zinc-blende GaAs [F-43m], Be on Ga's site next to a vacancy of As, charge +2, C3v symmetry by HSE06 at r2SCAN's lattice -> mean Be–As distance over 3 neighbors of the defect Be atom in a 64-site cell with one k-point 2.207 Å